{"formula": "BrCsGeI2", "sg": "Pmmm", "case": "+2% axial strain in the [100] direction", "xc": "PET-MAD-S 1.6 (machine-learned potential)", "volume per atom [Å^3/atom]": 39.8}